Computed values

Task: estimate the transition-state theory on HSE06-D3(BJ)//r2SCAN+rVV10 result for the reaction O-H* + Ru(EtCp)2 → O-Ru(EtCp)* + EtCpH (Ru(EtCp)2 = bis(ethylcyclopentadienyl)ruthenium) at a full inhibitor layer of (dimethylamino)trimethylsilane (bound by SiMe3(NMe2) + H* → SiC3H9* + C2H7N; 3.1 per nm²) on hydroxyl-covered (-111) face of monoclinic-phase HfO2 with 2.3 singly coordinated and 2.3 bridging OH species per nm² (in-plane cell area 1.31 nm², pressure of the gas 10 Pa) (remark: not checked against measurements; crowded by its periodic images; from a constrained structure, not a true saddle; with estimated vibrations).
Answer: log10 k_fwd (k_fwd in s⁻¹, adsorbed reactant) at 250 °C -48.2

Task: estimate the transition-state theory on optB88-vdW//r2SCAN+rVV10 result for the reaction Mo(C6H6)(C6H6·H)* + H2 → MoH(C6H6)(C6H6·H)* + H* (with that H on an atom that held the fragment) on product state of O-H* + Mo(C6H6)2 → O-Mo(C6H6)(C6H6·H)* on amorphous Ta2O5 with 4.7 OH per nm² (in-plane cell area 1.27 nm², pressure of the gas 10 Pa) (remark: not checked against measurements; a lower path may exist; one patch of a glass that a learned potential made; the slab has a lower form; with estimated vibrations).
Answer: log10 k_fwd (k_fwd in s⁻¹, adsorbed reactant) at 250 °C -1.2

Task: estimate the transition-state theory on ωB97M-V//r2SCAN+rVV10 result for the reaction O-[C5H10F3Si]* + Ru(EtCp)2 → O-Ru(EtCp)* + [C5H10F3Si]EtCp (Ru(EtCp)2 = bis(ethylcyclopentadienyl)ruthenium) at a full inhibitor layer of (dimethylamino)dimethyl(3,3,3-trifluoropropyl)silane (bound by SiMe2(C2H4CF3)(NMe2) + H* → SiC5H10F3* + C2H7N; 2.1 per nm²) on a-SiO2 slab with 4.1 surface OH per nm² (in-plane cell area 1.45 nm², pressure of the gas 10 Pa) (remark: not checked against measurements; a higher saddle may lie on the way; one patch of a glass that a learned potential made; the slab has a lower form; with estimated vibrations).
Answer: log10 k_fwd (k_fwd in s⁻¹, adsorbed reactant) at 250 °C -24.3

Q: What does transition-state theory on rev-vdW-DF2//r2SCAN+rVV10 give for the reaction MoCl5 → MoCl4* + Cl* at a full inhibitor layer of methanesulfonic acid (bound by MeSO3H → CH3SO3* + ½ H2; 5.6 per nm²) on bare TiN(100) surface (in-plane cell area 1.78 nm², pressure of the gas 10 Pa) (remark: not checked against measurements; from a constrained structure, not a true saddle; the adsorbed precursor is ionized, so this holds only at about one per cell; with estimated vibrations)?
A: The log10 k_fwd (k_fwd in s⁻¹, adsorbed reactant) at 400 °C is -23.2.

Task: estimate the transition-state theory on HSE06-D3(BJ)//r2SCAN+rVV10 result for the reaction O-H* + MoF6 → O-MoF5* + HF at a full inhibitor layer of ethanol (bound by EtOH + OH* → C2H5O* + H2O; 5.4 per nm²) on a-Al2O3 slab with 7.2 surface OH per nm² (in-plane cell area 1.11 nm², pressure of the gas 10 Pa) (remark: not checked against measurements; from a constrained structure, not a true saddle; one patch of a glass that a learned potential made; the slab has a lower form; with estimated vibrations).
Answer: log10 k_fwd (k_fwd in s⁻¹, adsorbed reactant) at 400 °C 9.2

Q: What does transition-state theory on optB88-vdW//r2SCAN+rVV10 give for the reaction HfCl4 → HfCl3* + Cl* at a full inhibitor layer of acetone (bound by acetone → C3H5O* + ½ H2; 4.7 per nm²) on pristine W(110) (in-plane cell area 1.48 nm², pressure of the gas 10 Pa) (remark: not checked against measurements; from a constrained structure, not a true saddle; the top may be a constrained point on the way into the layer; with estimated vibrations)?
A: The log10 k_fwd (k_fwd in s⁻¹, adsorbed reactant) at 250 °C is 8.3.

Task: estimate the transition-state theory on optB88-vdW//r2SCAN+rVV10 result for the reaction [C4H9S]* + Ta(NtBu)(NMe2)3 → NMe2* + [C4H9S]Ta(NtBu)(NMe2)2 (Ta(NtBu)(NMe2)3 = (tert-butylimido)tris(dimethylamido)tantalum) at a full inhibitor layer of butanethiol (bound by BuSH → C4H9S* + ½ H2; 5.7 per nm²), less one molecule per cell, on pristine Ru(0001) (in-plane cell area 1.57 nm², pressure of the gas 10 Pa) (remark: not checked against measurements; from a constrained structure, not a true saddle; with estimated vibrations).
Answer: log10 k_fwd (k_fwd in s⁻¹, adsorbed reactant) at 250 °C -40.3

Task: estimate the transition-state theory on HSE06-D3(BJ)//r2SCAN+rVV10 result for the reaction O-[C4H12NSi]* + Ru(EtCp)2 → O-Ru(EtCp)* + [C4H12NSi]EtCp (Ru(EtCp)2 = bis(ethylcyclopentadienyl)ruthenium) at a full inhibitor layer of bis(dimethylamino)dimethylsilane (bound by SiMe2(NMe2)2 + H* → SiC4H12N* + C2H7N; 2.0 per nm²) on amorphous MoO3 with 4.1 OH/nm² (model of the native oxide on Mo) (in-plane cell area 1.46 nm², pressure of the gas 10 Pa) (remark: not checked against measurements; a structure isn't fully relaxed; from a constrained structure, not a true saddle; one patch of a glass that a learned potential made; with estimated vibrations).
Answer: log10 k_fwd (k_fwd in s⁻¹, adsorbed reactant) at 250 °C -19.5

Q: What does transition-state theory on r2SCAN+rVV10 give for the reaction Ru(tmm)(CO)3 → Ru(tmm)(CO)2* + CO* (Ru(tmm)(CO)3 = tricarbonyl(trimethylenemethane)ruthenium) at a full inhibitor layer of acetylacetone (enol) (bound by Hacac → C5H7O2* + ½ H2; 3.3 per nm²), less one molecule per cell, on pristine Mo(110) (in-plane cell area 1.54 nm², pressure of the gas 10 Pa) (remark: not checked against measurements; from a constrained structure, not a true saddle; the top may be a constrained point on the way into the layer; the top may be too high; with estimated vibrations)?
A: The log10 k_fwd (k_fwd in s⁻¹, adsorbed reactant) at 250 °C is 7.4, the lg(k_rev/s⁻¹), T = 250 °C is -0.6 and the log10 of the site-normalised forward rate (s⁻¹) at 250 °C, reverse step neglected is -0.9.

Task: estimate the transition-state theory on HSE06-D3(BJ)//r2SCAN+rVV10 result for the reaction Ge-H* + MoCl5 → Ge-Cl* + MoHCl4 on Si0.5Ge0.5(100)-2×1 surface with one hydrogen atom bonded to each end of every dimer (in-plane cell area 1.22 nm², pressure of the gas 10 Pa) (remark: r2SCAN+rVV10 missed its lab check on sticking probabilities; one random arrangement of the alloy; with estimated vibrations).
Answer: log10 k_fwd (k_fwd in s⁻¹, adsorbed reactant) at 250 °C 6.2

Q: What does transition-state theory on optB88-vdW//r2SCAN+rVV10 give for the reaction AlHMe2 → AlHMe* + Me* (AlHMe2 = hydridodimethylaluminium) at a full inhibitor layer of aniline (bound by aniline → C6H6N* + ½ H2; 5.4 per nm²) on pristine Cu(111) (in-plane cell area 1.48 nm², pressure of the gas 10 Pa) (remark: not checked against measurements; an inhibitor lifts off the surface, over an unknown barrier; from a constrained structure, not a true saddle; includes a rearrangement of the surface; other bonds change too; the inhibitors move aside, over an unknown barrier; the top may be a constrained point on the way into the layer; with estimated vibrations)?
A: The log10 k_fwd (k_fwd in s⁻¹, adsorbed reactant) at 250 °C is 4.8.

Q: What does transition-state theory on HSE06-D3(BJ)//r2SCAN+rVV10 give for the reaction O-H* + MoF6 → O-MoF5* + HF (with that O pulled off the surface in the product's settled form) on hydroxylated hexagonal La2O3(0001) (10.0 OH/nm²) (in-plane cell area 1.20 nm², pressure of the gas 10 Pa) (remark: r2SCAN+rVV10 missed its lab check on sticking probabilities; a higher saddle may lie on the way; an unconfirmed saddle; an upper limit; includes a surface proton's move; the slab has a lower form; the surface has many forms, and lower ones may exist)?
A: The log10 k_fwd (k_fwd in s⁻¹, adsorbed reactant) at 250 °C is -6.6.